Simulation summary

When near-surface diffusion of atomic H into the Cu(111) slab (the most weakly bound atom of an adsorbed layer of 9.9 H atoms/nm² (5 per cell), with the others left on the surface, from its most stable site up to 2.15 Å deep to that 2.15 to 4.3 Å deep, no tunneling) is calculated with r2SCAN+rVV10 + harmonic transition-state theory on rescaled rev-vdW-DF2 geometries and vibrations (remark: not checked against measurements), the log₁₀(k/s⁻¹) at 200 °C is 8.2, the log₁₀(k/s⁻¹) at 300 °C is 9.0 and the log₁₀(k/s⁻¹) at 400 °C is 9.6. We ran transition-state theory on r2SCAN+rVV10 on the reaction Si-O + NH3 → Si-NH2 + H-O of one molecule with one Si-O bond in SiOₓ (amorphous, x = 1.75, cell formula Si40O70) (attack at the Si of one SiO4 unit, 1.63 Å bond picked for low final-state energy, leaving O shared by 2 Si with a bridging angle of 139°) (remark: not checked against measurements; the glass is a bond-switching model; may be several orders of magnitude too high; no tunnelling or back reaction) and found that its log10 rate coefficient (s⁻¹, molecule already at the bond, 25 °C) is -5.3 and its log₁₀ k_eff (effective rate per bond in s⁻¹, equilibrium with 1 bar gas, 25 °C) is -6.0. When the gas-phase reaction Al(N(CH3)2)2(Me-amd) → Al(CH3NC(CH2)NCH3)(N(CH3)2) + HN(CH3)2 (Me-amd: N,N'-dimethylacetamidinate) is calculated with transition-state theory on PBE0-D3(BJ) with Lindemann falloff (remark: the same calculation in ωB97M-V missed its lab check on main-group rates; the saddle lies below the separated products), the lg(k/s⁻¹) at 300 °C in 100 Pa of N2 is -3.6. We ran transition-state theory on r2SCAN+rVV10 on the reaction Si-CH3 + NH3 → Si-NH2 + CH4 of one molecule with one Si-CH3 bond in porous organosilicate glass (SiCOH) with two methyl groups to three Si (modelled as Si27C18O45H54) (at one 1.83 Å bond picked as typical, with the attacked Si bonded to 3 O and 1 C, and the leaving C to 3 H and 1 Si at angles of 110°, 110° and 112° to the bond) (remark: not checked against measurements; the glass is a bond-switching model; may be several orders of magnitude too high; no tunnelling or back reaction) and found that its log10 rate coefficient (s⁻¹, molecule already at the bond, 25 °C) is -26.4 and its log₁₀ k_eff (effective rate per bond in s⁻¹, equilibrium with 1 bar gas, 25 °C) is -27.4. We ran rev-vdW-DF2 + harmonic transition-state theory on outward hopping of N atoms at the stepped (211) facet of Ir (N areal density 1.4 nm⁻², from the energetically preferred site 2.15–4.3 Å below the surface to that in the top 2.15 Å) and found that its log₁₀(k/s⁻¹) at 200 °C is -4.8, its log₁₀(k/s⁻¹) at 300 °C is -1.6 and its log₁₀(k/s⁻¹) at 400 °C is 0.6. We ran transition-state theory on r2SCAN+rVV10 on the reaction Si-C + NH3 → Si-NH2 + H-C of one molecule with one Si-C bond in a-SiOC (9 at.% C, H-free, Si42C10O64 supercell) (for cleavage of one typical Si–C bond of length 1.89 Å, Si center bound to 3 O and 1 C, departing C bound to 4 Si, angles at C of 107°, 114° and 117° to the bond) (remark: not checked against measurements; the glass is a bond-switching model; other bonds change too; may be several orders of magnitude too high; includes the molecule's move from another atom, where it may react more easily; no tunnelling or back reaction) and found that its log10 rate coefficient (s⁻¹, molecule already at the bond, 25 °C) is -33.5. We ran BEEF-vdW + harmonic transition-state theory on rescaled rev-vdW-DF2 geometries and vibrations on outward diffusion of O at the Nb(110) surface (1.6 O atoms/nm², from its most stable site up to 2.15 Å deep to that on the surface) and found that its log₁₀(k/s⁻¹) at 200 °C is 10.6, its log₁₀(k/s⁻¹) at 300 °C is 11.0 and its log₁₀(k/s⁻¹) at 400 °C is 11.3. We ran transition-state theory on r2SCAN+rVV10 on the reaction Si-O + H2O → Si-OH + H-O of one molecule with one Si-O bond in fluorinated silicate glass (SiOF) containing 7 at.% F (Si36F8O68 cell) (attack on Si bonded to 4 O, cleaving one typical 1.63 Å bond to O that bridges 2 Si at 130°) (remark: not checked against measurements; the glass is a bond-switching model; may be several orders of magnitude too high; no tunnelling or back reaction) and found that its log10 rate coefficient (s⁻¹, molecule already at the bond, 25 °C) is -3.4 and its log₁₀ k_eff (effective rate per bond in s⁻¹, equilibrium with 1 bar gas, 25 °C) is -17.4.